First-principles data

r2SCAN run on Mg₄In₂N (I4₁/amd) finished: elastic constant (C11) = 119 GPa, elastic constant (C12) = 42.1 GPa, elastic constant (C13) = 40.4 GPa, elastic constant (C33) = 112 GPa, elastic constant (C44) = 60.8 GPa, elastic constant (C66) = 56.3 GPa
r2SCAN+U run on cubic Cr₃B₇O₁₃Br finished: elastic constant (C11) = 346 GPa, elastic constant (C12) = 80.6 GPa, elastic constant (C44) = 92.9 GPa
r2SCAN+U run on BaTmFe4O7 (P21) finished: elastic constant (C46) = -2.7 GPa
r2SCAN+rVV10 run on Mo₂Se₃S (P-6m2) finished: elastic constant (C11) = 197 GPa, elastic constant (C12) = 48.9 GPa, elastic constant (C13) = 11.2 GPa, elastic constant (C33) = 48.3 GPa, elastic constant (C44) = 15.5 GPa
r2SCAN run on Np2O5 (C2/c) finished: elastic constant (C46) = -17.9 GPa
r2SCAN+rVV10 run on Bi4InSe7 (P-3m1) finished: elastic constant (C11) = 58.0 GPa, elastic constant (C12) = 19.6 GPa, elastic constant (C13) = 26.6 GPa, elastic constant (C33) = 37.4 GPa, elastic constant (C44) = 19.1 GPa, elastic constant (C14) = 11.5 GPa
r2SCAN run on B2 MgAu (Pm-3m) finished: elastic constant (C11) = 112 GPa, elastic constant (C12) = 82.6 GPa, elastic constant (C44) = 57.1 GPa
r2SCAN run on HfRh₂Sn₂ (Pmmn) finished: elastic constant (C44) = 49.4 GPa, elastic constant (C55) = 37.8 GPa, elastic constant (C66) = 21.9 GPa
r2SCAN+U+rVV10 run on RbMoCl₆ (Cm) finished: elastic constant (C46) = 0.6 GPa
r2SCAN run on Nb2W3Mo2 (C2/m) finished: elastic constant (C11) = 430 GPa, elastic constant (C12) = 167 GPa, elastic constant (C13) = 181 GPa, elastic constant (C22) = 458 GPa, elastic constant (C23) = 165 GPa, elastic constant (C33) = 443 GPa
r2SCAN+rVV10 run on C14H14OSe (P-1) finished: elastic constant (C24) = -3.5 GPa, elastic constant (C25) = -0.2 GPa, elastic constant (C26) = 2.7 GPa, elastic constant (C34) = 0.6 GPa, elastic constant (C35) = -7.4 GPa, elastic constant (C36) = 0.4 GPa
r2SCAN run on V₄WMn₃ (P4/mmm) finished: elastic constant (C11) = 247 GPa, elastic constant (C12) = 41.1 GPa, elastic constant (C13) = 48.8 GPa, elastic constant (C33) = 288 GPa, elastic constant (C44) = 91.2 GPa, elastic constant (C66) = 93.5 GPa
r2SCAN run on Sc₂Mg₈Ag (P4/mmm) finished: elastic constant (C11) = 88.7 GPa, elastic constant (C12) = 11.7 GPa, elastic constant (C13) = 40.1 GPa, elastic constant (C33) = 57.6 GPa, elastic constant (C44) = 38.7 GPa, elastic constant (C66) = 25.4 GPa
r2SCAN+rVV10 run on C₅H₁₅NO₆P₂ (P-1) finished: elastic constant (C45) = 1.5 GPa, elastic constant (C46) = -0.4 GPa, elastic constant (C56) = 0.4 GPa
r2SCAN+rVV10 run on C5H10ErNO8 (P21) finished: elastic constant (C44) = 23.4 GPa, elastic constant (C55) = 16.6 GPa, elastic constant (C66) = 16.2 GPa, elastic constant (C15) = -1.8 GPa, elastic constant (C25) = 0.4 GPa, elastic constant (C35) = -3.2 GPa
r2SCAN run on Ag₃(PO₄)₂ (P2₁/c) finished: elastic constant (C11) = 108 GPa, elastic constant (C12) = 65.7 GPa, elastic constant (C13) = 62.0 GPa, elastic constant (C22) = 111 GPa, elastic constant (C23) = 50.6 GPa, elastic constant (C33) = 115 GPa
r2SCAN+rVV10 run on C₅H₉NS₂ (P-1) finished: elastic constant (C44) = 5.0 GPa, elastic constant (C55) = 8.0 GPa, elastic constant (C66) = 6.1 GPa, elastic constant (C14) = 0.0 GPa, elastic constant (C15) = -3.9 GPa, elastic constant (C16) = 1.5 GPa
r2SCAN+rVV10 run on Y₄Sb₂AsS (P2/m) finished: elastic constant (C11) = 137 GPa, elastic constant (C12) = 38.0 GPa, elastic constant (C13) = 53.5 GPa, elastic constant (C22) = 137 GPa, elastic constant (C23) = 53.5 GPa, elastic constant (C33) = 126 GPa
r2SCAN+rVV10 run on LaMgInBi3 (P21/m) finished: elastic constant (C46) = -1.2 GPa
r2SCAN+U run on Ca2CoRhO6 (P-1) finished: elastic constant (C11) = 242 GPa, elastic constant (C12) = 141 GPa, elastic constant (C13) = 129 GPa, elastic constant (C22) = 250 GPa, elastic constant (C23) = 129 GPa, elastic constant (C33) = 245 GPa
r2SCAN run on V4NiGa (Cmmm) finished: elastic constant (C44) = 99.3 GPa, elastic constant (C55) = 66.6 GPa, elastic constant (C66) = 85.6 GPa
r2SCAN run on V4Al5 (C2/m) finished: elastic constant (C11) = 205 GPa, elastic constant (C12) = 68.6 GPa, elastic constant (C13) = 48.3 GPa, elastic constant (C22) = 186 GPa, elastic constant (C23) = 112 GPa, elastic constant (C33) = 218 GPa
r2SCAN run on La₂Pt₅Cu₅ (Pmmm) finished: elastic constant (C44) = 59.8 GPa, elastic constant (C55) = 55.8 GPa, elastic constant (C66) = 61.7 GPa
r2SCAN run on Zr₂Ag₂In (Cmmm) finished: elastic constant (C44) = 18.7 GPa, elastic constant (C55) = 35.3 GPa, elastic constant (C66) = 64.7 GPa
r2SCAN run on Ga₄SiO₈ (C2/m) finished: elastic constant (C11) = 218 GPa, elastic constant (C12) = 132 GPa, elastic constant (C13) = 133 GPa, elastic constant (C22) = 413 GPa, elastic constant (C23) = 118 GPa, elastic constant (C33) = 359 GPa
r2SCAN run on Ca₂Ti₂O₅Se₂ (C2/m) finished: elastic constant (C46) = -2.2 GPa
r2SCAN+rVV10 run on Cs₂PBr₅ (I4mm) finished: elastic constant (C11) = 19.7 GPa, elastic constant (C12) = 6.9 GPa, elastic constant (C13) = 10.8 GPa, elastic constant (C33) = 20.7 GPa, elastic constant (C44) = 10.2 GPa, elastic constant (C66) = 7.1 GPa
r2SCAN run on CoInTiSe₃ (P2₁/m) finished: elastic constant (C44) = 23.7 GPa, elastic constant (C55) = 21.4 GPa, elastic constant (C66) = 14.3 GPa, elastic constant (C15) = 7.3 GPa, elastic constant (C25) = -0.3 GPa, elastic constant (C35) = 21.2 GPa
r2SCAN run on TaRhAu₂ (Pmma) finished: elastic constant (C44) = 69.9 GPa, elastic constant (C55) = 34.0 GPa, elastic constant (C66) = 56.5 GPa
r2SCAN run on InB₅O₈(OH)₂ (C2) finished: elastic constant (C44) = 98.2 GPa, elastic constant (C55) = 108 GPa, elastic constant (C66) = 105 GPa, elastic constant (C15) = -7.6 GPa, elastic constant (C25) = -19.0 GPa, elastic constant (C35) = -8.3 GPa
r2SCAN+rVV10 run on SiTe2 (I-42d) finished: elastic constant (C11) = 40.0 GPa, elastic constant (C12) = -0.7 GPa, elastic constant (C13) = 20.8 GPa, elastic constant (C33) = 30.6 GPa, elastic constant (C44) = 24.1 GPa, elastic constant (C66) = 8.2 GPa
r2SCAN run on AuGe₁₂Si₁₆P₃ (P1) finished: elastic constant (C11) = 171 GPa, elastic constant (C12) = 39.4 GPa, elastic constant (C13) = 45.9 GPa, elastic constant (C22) = 178 GPa, elastic constant (C23) = 38.9 GPa, elastic constant (C33) = 170 GPa